Simulation summary

We ran DLPNO-CCSD(T)/CBS//B3LYP-D4 plus ωB97M-V/SMD solvation on the aqueous reaction of water with the GaP model cluster Ga(OH)₂(H₂O)-PH₂ that breaks the Ga–P bond (1 further explicit water, in pure water, hydrolysis) (remark: this method missed its lab check; includes the metal's uptake of water; the metal may hold too few waters) and found that its G_rel of the reactant complex (RC) at 25 °C, with the infinitely separated reactants set to zero is 6.7 kJ/mol, its Gibbs energy of the first transition state relative to the separated reactants (3 H transfers, 25 °C) is 81.2 kJ/mol, its free-energy change at 25 °C from the separated reactants to the intermediate with the bond unbroken and no new group besides water on the metal is 21.5 kJ/mol, its Gibbs energy of the second transition state relative to the separated reactants (Ga-O forms and Ga-P breaks, 25 °C) is 62.2 kJ/mol and its free energy of the product complex with respect to the isolated reactants at 25 °C is 7.8 kJ/mol.

When the aqueous cleavage of the Si-C bond of Si(NH2)3-CH2SiH3 (a cluster model of SiCN) by acid hydrolysis with H3O⁺ (3 further explicit waters, etchant at 1 mol/L, associative path) is calculated with PBE0-D3(BJ)/SMD//B3LYP-D4 (remark: this method missed its lab check), the G_rel of the reactant complex (RC) at 25 °C, with the infinitely separated reactants set to zero is -35.3 kJ/mol, the ΔG(separated reactants → TS1) for Si-O formation with 2 H transfers at 25 °C is 18.8 kJ/mol, the relative Gibbs energy of intermediate 1 (adduct, 25 °C, separated reactants = 0) is -86.7 kJ/mol, the ΔG(isolated reactants → TS2) at 25 °C (Si-O formation and 2 H transfers in TS2) is -9.0 kJ/mol, the ΔG of the second intermediate vs. separated reactants (adduct, 25 °C) is -85.7 kJ/mol and the Gibbs energy of the third transition state relative to the separated reactants (Si-C breaks and H transfer, 25 °C) is 47.5 kJ/mol.

When the oxidation of the Si-Si bond in the silicon cluster model SiH₂(OH)-SiH₂SiH₃ by H₂O₂ in aqueous solution (3 further explicit waters, etchant at 1 mol/L, multistep oxidation) is calculated with ωB97M-V/SMD//B3LYP-D4 (remark: this method missed its lab check), the G_rel of the reactant complex (RC) at 25 °C, with the infinitely separated reactants set to zero is 22.6 kJ/mol, the Gibbs free energy difference ΔG at 25 °C of transition state 1 (Si-O formation accompanied by H transfer) with respect to the sum of the isolated reactants is 76.0 kJ/mol, the ΔG(separated reactants → intermediate adduct) at 25 °C is 74.9 kJ/mol, the G_rel of TS2 (Si–O formation + Si–Si scission + O–O scission + H transfer, 25 °C, zero at isolated reactants) is 107.3 kJ/mol and the free energy of the product complex with respect to the isolated reactants at 25 °C is -504.4 kJ/mol.

We ran LC-ωPBE-D3(BJ)/SMD//B3LYP-D4 on the aqueous cleavage of the Ge-O bond of GeH2(GeH3)-OH (a cluster model of germanium) by H2O2 (keeping its O-O bond) (3 further explicit waters, etchant at 1 mol/L, associative path) (remark: this method missed its lab check) and found that its G_rel of the reactant complex (RC) at 25 °C, with the infinitely separated reactants set to zero is 21.2 kJ/mol, its ΔG(separated reactants → intermediate adduct) at 25 °C is 97.9 kJ/mol and its free energy of the product complex with respect to the isolated reactants at 25 °C is 24.0 kJ/mol.

When the cleavage of the Si–N bond of the silicon nitride cluster model Si(OH)₃-NHSiH₃ by HCl in aqueous solution (3 further explicit waters, etchant at 1 mol/L, its parts already together, associative path) is calculated with LC-ωPBE-D3(BJ)/SMD//B3LYP-D4 (remark: this method missed its lab check), the G_rel of the reactant complex (RC) at 25 °C, with the infinitely separated reactants set to zero is -4.9 kJ/mol, the relative Gibbs energy of TS1 (Si-Cl formation, 25 °C, separated reactants taken as zero) is 32.0 kJ/mol, the ΔG(separated reactants → intermediate adduct) at 25 °C is 22.5 kJ/mol, the Gibbs energy at 25 °C of the second transition state, where the silicon–nitrogen bond breaks, referenced to infinitely separated reactants is 45.0 kJ/mol and the free energy of the product complex with respect to the isolated reactants at 25 °C is 6.7 kJ/mol.

When the aqueous oxidation of the Si-C bond of SiF3-CH3 (a cluster model of a low-k organosilicate) by peracetic acid (3 further explicit waters, etchant at 1 mol/L, multistep oxidation) is calculated with ωB97M-V/SMD//B3LYP-D4 (remark: this method missed its lab check), the G_rel of the reactant complex (RC) at 25 °C, with the infinitely separated reactants set to zero is 25.0 kJ/mol, the Gibbs energy of the first transition state relative to the separated reactants (2 Si-O bonds form and H transfer, 25 °C) is 76.1 kJ/mol, the ΔG(separated reactants → intermediate adduct) at 25 °C is 52.1 kJ/mol and the free energy of the product complex with respect to the isolated reactants at 25 °C is -308.1 kJ/mol.

When the aqueous oxidation of the Si-Si bond of Si(OH)3-SiH3 (a cluster model of silicon) by HO2⁻ (no further explicit waters, etchant at 1 mol/L, multistep oxidation) is calculated with PBE0-D3(BJ)/SMD//B3LYP-D4 (remark: this method missed its lab check; with so few waters the separated reactants lie too high, so the etchant seems too reactive), the G_rel of the reactant complex (RC) at 25 °C, with the infinitely separated reactants set to zero is -36.8 kJ/mol, the Gibbs free energy difference ΔG at 25 °C of transition state 1 (Si-O formation accompanied by H transfer) with respect to the sum of the isolated reactants is 1.1 kJ/mol, the ΔG(separated reactants → intermediate adduct) at 25 °C is -29.3 kJ/mol, the G_rel of TS2 (Si–O formation + Si–Si scission + O–O scission + H transfer, 25 °C, zero at isolated reactants) is -16.6 kJ/mol and the free energy of the product complex with respect to the isolated reactants at 25 °C is -552.4 kJ/mol.

We ran LC-ωPBE-D3(BJ)/SMD//B3LYP-D4 on the aqueous cleavage of the Sn-O bond of Sn(OH)3-OGa(OH)2(H2O) (a cluster model of an oxide of In, Ga, Zn or Sn, such as IGZO or ITO) by HCl (3 further explicit waters, etchant at 1 mol/L, its parts already together, a path on which the metal first binds the new group) (remark: this method missed its lab check; includes the metal's uptake of water; the metal may hold too few waters; forms with a further bridge, which can be much lower, were left out) and found that its G_rel of the reactant complex (RC) at 25 °C, with the infinitely separated reactants set to zero is -83.4 kJ/mol, its relative Gibbs energy of TS1 (Sn-Cl formation, 25 °C, separated reactants taken as zero) is -42.8 kJ/mol, its G_rel of the 1st intermediate (intact bond, new metal-bound group other than H2O, T = 25 °C, referenced to separated reactants) is -71.5 kJ/mol, its ΔG(TS2, 2 H transfers) vs. separated reactants at 25 °C is -65.7 kJ/mol, its free energy of intermediate 2, with the bond unbroken and a new non-aqua ligand on the metal centre, relative to the isolated reactants at 25 °C is -102.8 kJ/mol and its Gibbs energy ΔG of the Sn–O bond-breaking transition state TS3 at 25 °C referenced to infinitely separated reactants is -54.0 kJ/mol.

We ran r2SCAN-D4/SMD//B3LYP-D4 on the aqueous reaction of water with the ScN model cluster Sc(OH)₂(H₂O)-NHSc(OH)₂(H₂O) that breaks the Sc–N bond (3 further explicit waters, in pure water, hydrolysis) (remark: this method missed its lab check; includes the metal's uptake of water; the metal may hold too few waters; forms with a further bridge, which can be much lower, were left out) and found that its G_rel of the reactant complex (RC) at 25 °C, with the infinitely separated reactants set to zero is -68.8 kJ/mol, its Gibbs energy of the transition state relative to the separated reactants (Sc-N breaks and H transfer, 25 °C) is -24.7 kJ/mol and its free energy of the product complex with respect to the isolated reactants at 25 °C is -115.2 kJ/mol.

We ran r2SCAN-D4/SMD//B3LYP-D4 on peracetic acid oxidation of the Ge–Ge bond of the Ge model cluster Ge(GeH₃)₃–GeH₃ in water (3 further explicit waters, etchant at 1 mol/L, one-step oxidation) (remark: this method missed its lab check) and found that its G_rel of the reactant complex (RC) at 25 °C, with the infinitely separated reactants set to zero is 27.6 kJ/mol, its Gibbs energy of the transition state relative to the separated reactants (2 Ge-O bonds form, Ge-Ge breaks and O-O breaks, 25 °C) is 94.1 kJ/mol and its free energy of the product complex with respect to the isolated reactants at 25 °C is -308.6 kJ/mol.

We ran PBE0-D3(BJ)/SMD//B3LYP-D4 on the aqueous cleavage of the Si-Si bond of SiH3-SiH3 (a cluster model of silicon) by F⁻ with NH4⁺ (3 further explicit waters, etchant at 1 mol/L, its parts already together, associative path) (remark: this method missed its lab check) and found that its G_rel of the reactant complex (RC) at 25 °C, with the infinitely separated reactants set to zero is 27.9 kJ/mol, its relative Gibbs energy of TS1 (Si-F formation, 25 °C, separated reactants taken as zero) is 66.4 kJ/mol, its relative Gibbs energy of intermediate 1 (adduct, 25 °C, separated reactants = 0) is 59.0 kJ/mol, its ΔG(IM2) relative to isolated reactants (bond cleaved, new group on central atom, T = 25 °C) is 97.2 kJ/mol, its Gibbs free energy change ΔG from the free reactants to the 3rd intermediate (bond broken, central atom bearing a new group) at 25 °C is 97.6 kJ/mol and its TS4 Gibbs energy ΔG referenced to the separate reactants at 25 °C (transfer of hydrogen) is 94.8 kJ/mol.

We ran ωB97M-V/SMD//B3LYP-D4 on the aqueous Si(OH)₃-N(CH₃)₂ + HF reaction (Si–N cleavage, SiCN cluster model) (3 further explicit waters, etchant at 1 mol/L, associative path) (remark: this method missed its lab check) and found that its G_rel of the reactant complex (RC) at 25 °C, with the infinitely separated reactants set to zero is -16.3 kJ/mol, its relative Gibbs energy of TS1 (Si-F formation, 25 °C, separated reactants taken as zero) is -7.7 kJ/mol, its ΔG(separated reactants → intermediate adduct) at 25 °C is -56.5 kJ/mol, its ΔG‡ of the second TS (Si–N scission with H transfer, 25 °C) measured from the separated reactants is -38.0 kJ/mol and its free energy of the product complex with respect to the isolated reactants at 25 °C is -75.0 kJ/mol.

We ran PBE0-D3(BJ)/SMD//B3LYP-D4 on the Si–O bond-breaking step in the wet etching of SiO₂ (modeled by the Si(OH)₃-OSi(OH)₃ cluster) by CH3COOH(aq) (3 further explicit waters, etchant at 1 mol/L, associative path) (remark: this method missed its lab check) and found that its G_rel of the reactant complex (RC) at 25 °C, with the infinitely separated reactants set to zero is -0.5 kJ/mol, its relative Gibbs energy of TS1 (Si-O formation, 25 °C, separated reactants taken as zero) is 59.0 kJ/mol, its relative Gibbs energy of intermediate 1 (adduct, 25 °C, separated reactants = 0) is 53.0 kJ/mol, its relative Gibbs energy of TS2 (hydrogen transfer, 25 °C, separated reactants as zero) is 66.9 kJ/mol, its ΔG of the second intermediate vs. separated reactants (adduct, 25 °C) is 67.6 kJ/mol and its Gibbs energy ΔG of the Si–O bond-breaking transition state TS3 at 25 °C referenced to infinitely separated reactants is 72.6 kJ/mol.

We ran LC-ωPBE-D3(BJ)/SMD//B3LYP-D4 on H₃PO₄-assisted hydrolysis of the Si–Ge bond in the SiGe cluster model Si(GeH₃)(OH)₂-GeH₃ in aqueous solution (3 further explicit waters, etchant at 1 mol/L, associative path) (remark: this method missed its lab check) and found that its G_rel of the reactant complex (RC) at 25 °C, with the infinitely separated reactants set to zero is 23.8 kJ/mol, its relative Gibbs energy of TS1 (Si-O formation, 25 °C, separated reactants taken as zero) is 74.5 kJ/mol, its relative Gibbs energy of intermediate 1 (adduct, 25 °C, separated reactants = 0) is 71.3 kJ/mol, its ΔG‡ of the second TS (Si–Ge scission with H transfer, 25 °C) measured from the separated reactants is 97.6 kJ/mol, its ΔG(IM2) relative to isolated reactants (bond cleaved, new group on central atom, T = 25 °C) is 82.5 kJ/mol and its relative free energy of TS3 (2 H transfers, 25 °C, isolated reactants = 0) is 82.7 kJ/mol.

When the aqueous cleavage of the Si-O bond of Si(OH)2-O in the ring Si(OH)2O(Si(OH)2O)2 (a cluster model of strained SiO2) by H3PO4 (3 further explicit waters, etchant at 1 mol/L, associative path) is calculated with PBE0-D3(BJ)/SMD//B3LYP-D4 (remark: this method missed its lab check), the G_rel of the reactant complex (RC) at 25 °C, with the infinitely separated reactants set to zero is -6.8 kJ/mol, the Gibbs free energy difference ΔG at 25 °C of transition state 1 (Si-O formation accompanied by H transfer) with respect to the sum of the isolated reactants is 67.8 kJ/mol, the ΔG(separated reactants → intermediate adduct) at 25 °C is 46.6 kJ/mol, the relative Gibbs energy of TS2 at 25 °C (Si-O cleavage and 3 H transfers, separated reactants set to zero) is 62.4 kJ/mol and the free energy of the product complex with respect to the isolated reactants at 25 °C is 13.7 kJ/mol.

When the reaction of the HF₂⁻ anion with Ga(OH)₂(H₂O)–NHGa(OH)₂(H₂O) (model compound for GaN) that cleaves the Ga–N linkage in water (3 further explicit waters, etchant at 1 mol/L, a path on which the metal first binds the new group) is calculated with r2SCAN-D4/SMD//B3LYP-D4 (remark: this method missed its lab check; includes the metal's uptake of water; the metal may hold too few waters; forms with a further bridge, which can be much lower, were left out), the G_rel of the reactant complex (RC) at 25 °C, with the infinitely separated reactants set to zero is -18.5 kJ/mol, the relative Gibbs energy of TS1 (Ga-F formation, 25 °C, separated reactants taken as zero) is 0.4 kJ/mol, the G_rel of the 1st intermediate (intact bond, new metal-bound group other than H2O, T = 25 °C, referenced to separated reactants) is -23.3 kJ/mol, the ΔG(isolated reactants → TS2) at 25 °C (Ga-F formation and 2 H transfers in TS2) is -18.1 kJ/mol, the free energy of intermediate 2, with the bond unbroken and a new non-aqua ligand on the metal centre, relative to the isolated reactants at 25 °C is -47.5 kJ/mol and the Gibbs energy ΔG of the Ga–N bond-breaking transition state TS3 at 25 °C referenced to infinitely separated reactants is 11.1 kJ/mol.